Calculated properties

[r²SCAN] VBe16Sn7Ge8As32 (P-4): shear modulus of elasticity = 49 GPa, Young's modulus E = 120 GPa